Compound	Space group	Method	Remark	Formation energy [eV atom⁻¹]
Zn4HfSnO8	No. 10	AM05	doubtful: it includes the strain energy of another functional's geometry	-1.82